According to MS2, Mn1 Sn2 (I4/mcm) has a net magnetization of 0.88 μB per atom.
At the WC level, Fe2 Si1 (P-3m1) (biaxial ε_∥ = +1%, (0001) plane) shows a net magnetization of 0.67 μB per atom.
According to rSCAN, C4 Cr1 Nb3 (Pm-3m) has a net magnetization of 0.29 μB per atom.
According to r2SCAN+SOC, Fe3 V1 (Pm-3m) (+1% uniaxial deformation along [111], cell otherwise fixed) (remark: doubtful) has a net magnetization of 1.19 μB per atom.
According to r2SCAN+D3(BJ)+SOC, CdI2-type VTe2 ((0001) in-plane biaxial strain of -4.5%, no out-of-plane cell relaxation) has a net magnetization of 0.43 μB per atom.
At the DFT-LDA level, Co1 Ir2 Ni1 (C2/m) shows a net magnetization of 0.51 μB per atom.
According to r2SCAN meta-GGA, Br1 Cs2 I5 Mn1 Sr1 (I4mm) has a net magnetization of 0.50 μB per atom.
According to mBEEF, Co1 Cu2 In1 Pd1 (P3m1) (remark: not the ground state) has a net magnetization of 0.38 μB per atom.